DFT results

compound, symmetry, case, theory, remark, result, experiment
rock-salt BaO, Fm-3m, "F substituting for O, 1 in 16", r²SCAN, "doubtful: the moment doesn't fit the electron count, so bands are partly filled on this k-mesh", net spin magnetic moment per cell 0.759 μB; highest spin moment of any atom 0.009 μB, -
rhombohedral BaO₆SrTi₂, No. 160, "iron substituting for titanium (site 2 of 2), 1 in 8", PBEsol, doubtful, net spin magnetic moment per cell 3.926 μB, -
Na2Sb2Te3Se, Pm, -, PW91, doubtful: it includes the strain energy of another functional's geometry, enthalpy of mixing ΔH_mix from the R3̄m end members NaSbTe₂ and NaSbSe₂ 8.030 meV per atom, -
(0001) α-quartz GeO₂ surface, -, 5.7 Å film, SevenNet-l3i5 (machine-learned potential), -, γ_surf 1.55 J/m2, -
(110) tetragonal Pb₂SSe surface, No. 123, 6.0 Å film, LDA, -, conduction band minimum below the vacuum level 3.22 eV, -
rhombohedral CHf₃N₃Zr, No. 160, "neutral nitrogen vacancy (site 1 of 3), 32-atom cell", PBE, -, average outward movement of the atoms coordinating the defect site 0.040 Å; maximum host-atom displacement 0.041 Å, -
tetragonal Al₅AsP₄, No. 82, -, HSE06@PBE, -, calculated bandgap energy 2.28 eV, -
(010) orthorhombic O₅Ta₂ surface, No. 59, 19.7 Å film, PW91, -, conduction band minimum below the vacuum level 4.43 eV, O5Ta2 (phase not stated): electron affinity 3.3 eV